Calculated properties

According to LDA, TaWS3Te (P3m1) has a density of states within about 0.2 eV of the Fermi level of 0.433 states/eV per atom.
At the GGA-PBE level, HfNbTiN<sub>3</sub> (No. 156) shows a density of states within about 0.2 eV of the Fermi level of 0.377 states/eV per atom.
At the CHGNet 0.3.0 (machine-learned potential) level, Ti<sub>4</sub>C<sub>3</sub>N (No. 166) (-2.4% biaxial strain in the (0001) plane) shows a volume of 9.8 Å³ per atom.
At the GGA-PBE level, Nb<sub>6</sub>AlSb (No. 200) (+1.5% uniaxial strain along [111]) shows a lattice constant a of 5.254 Å, a density of 8.089 g/cm³, a mean distance to the nearest neighbour of 2.667 Å, a shortest distance from Sb to its first shell of neighbours of 2.948 Å, a longest distance from Sb to its first shell of neighbours of 2.949 Å and a mean transverse strain of -0.547 %.